{"formula": "Hf2Zr2TeS4Se3", "case": "sheet", "xc": "PET-OMAD-S (machine-learned potential)", "E_mix (reference: Hf2Zr2S5Se3 and Hf2Zr2Te5Se3 sheets of the same type) [meV atom⁻¹]": -1.848}